We ran r2SCAN meta-GGA on MoTa<sub>7</sub> (space group Cmmm, No. 65) and found that its atomic volume is 17.8 Å³/atom.